compound; method; remark; result
elementary step CH3C(CH3)O* + * → CH3C(CH2)O* + H* on Mo(110); harmonic transition-state theory on optB88-vdW//rev-vdW-DF2; the same calculation in rev-vdW-DF2 missed its lab check on barriers; "log10 of the forward rate constant in s⁻¹ (200 °C) 8.6; log10 of the forward rate constant in s⁻¹ (300 °C) 9.4; log10 of the forward rate constant in s⁻¹ (400 °C) 9.9; log10 of the backward rate constant in s⁻¹ (300 °C, per site at unit coverages) 3.7; log10 of the reaction probability per collision from the gas (300 °C) 0.0"
reaction HI* + Cl* → HCl* + I* on Ru(0001); harmonic transition-state theory on optB88-vdW//rev-vdW-DF2; "the same calculation in rev-vdW-DF2 missed its lab check on barriers; a lower minimum lies just before the saddle"; "log10 of the forward rate constant in s⁻¹ (200 °C, per site at unit coverages) 12.1; log10 of the forward rate constant in s⁻¹ (300 °C, per site at unit coverages) 12.1; log10 of the forward rate constant in s⁻¹ (400 °C, per site at unit coverages) 12.2"